triclinic K2MgMoO2(AsO4)2(100) (#1), on: cation by DFT-r2SCAN (remark: with the H2O and NH3 split) -> H2O adsorption energy minus NH3 adsorption energy on a metal/metalloid cation -0.67 eV